r2SCAN run on In4P3Bi in Amm2 finished: density = 5.516 g/cm³, mean distance to the nearest neighbour = 2.606 Å, lattice constant a = 4.306 Å, lattice constant b = 8.674 Å, lattice constant c = 12.27 Å, mean distance from the P site to its 4 nearest neighbours = 2.604 Å
r2SCAN run on Cu3Mn in R-3m (remark: not the ground state) finished: density = 8.222 g/cm³, mean distance to the nearest neighbour = 2.511 Å, lattice constant a = 8.176 Å, lattice constant c = 2.570 Å, mean distance from the Mn site to its 8 nearest neighbours = 2.526 Å